{"compound": "ZrPt₂NiGe₄", "space_group": "Pm", "method": "GGA-PBEsol", "enthalpy of formation [eV per atom]": -0.45}
{"compound": "TaC", "space_group": "P6₃mc", "method": "revPBE", "density of electronic states g(E) within roughly 0.4 eV on either side of the Fermi level [states/eV per atom]": 0.368}